Computed values

Crystal  Symmetry  System  Functional  Remark  Result
hexagonal MoSi₂  -  Mn at the Si position, substitution level 1/18  WC  doubtful: it includes the strain energy of another functional's geometry  substitution energy 1.20 eV
tetragonal Ir₄Cu (101) surface  #87  6.4-Å-thick slab  SCAN+rVV10  -  N(E) within ~0.2 eV of EF 1.077 states/eV per atom
Ir₂Co  -  (110) surface slab, ≈9-Å-thick layer, film plane {100} in the underlying cubic frame, outermost Co exchanged for Fe  PBEsol  -  average distance from each atom to its closest neighbor 2.529 Å; thickness d from the bottommost to the topmost atom 7.411 Å; shortest interatomic distance between a substituted site and the remainder of the film 2.503 Å
TaNbMoP3  P3m1  W substituting for Ta, 1 in 4  LDA  doubtful: it includes the strain energy of another functional's geometry  substitution energy 0.86 eV
orthorhombic Ba₂Cu₂CoO₂SeS  #65  -  PET-OMat-S (machine-learned potential)  doubtful: it relaxed to a cell whose proportions differ from the given one's by over 8%  compression modulus 72 GPa
LiRuBi2O6  P21/c  neutral O vacancy (4-fold site), 40-atom cell, from the pure elements  r²SCAN+D3(BJ)-ATM  not the ground state  E_form 3.20 eV
InGa6P4Sb3  Cm  -  PBEsol  -  atomic volume 24.1 Å^3/atom
orthorhombic KBa₂BiO₅ (010) surface  #71  12.9-Å-thick slab  vdW-DF2  -  E_vac − E_VBM 4.53 eV
monoclinic Ga₂AlAsSb₂  #6  neutral Al vacancy defect (next to 1 As and 3 Sb), pure-element reservoirs, 24-atom supercell  OFR2  doubtful: it includes the strain energy of another functional's geometry  E_form 2.47 eV
monoclinic Y₃Sc₂AlN₆  #8  P at the N position (next to 2 Al and 4 Y), x_P = 4.17%  r2SCAN  -  a-axis length 14.89 Å; b-axis length 3.283 Å; unit cell dimension c 6.573 Å; mean dopant–neighbour distance over the 6 closest atoms 2.614 Å; lattice volume change on a per-atom basis 3.265 %
tetragonal LaZrAs  #129  -  PET-MAD-S 1.6 (machine-learned potential)  -  frequency of the lowest Γ-point optical mode (negative values denote imaginary frequencies) 77.48 cm⁻¹
monoclinic HfTiSe₄  #10  -  RPA@r²SCAN  -  energy of mixing ΔE_mix (reference states: HfSe₂ and TiSe₂, both in space group P-3m1) 23.34 meV/atom